Calculated properties

one Al atom on free-standing pristine monolayer 1T-ZrS2, at its deepest site by r²SCAN+rVV10 (remark: the spin state depends on the k-mesh) -> m$_{Hirshfeld}$(Al) 0.00 μB, net spin magnetization 1 μB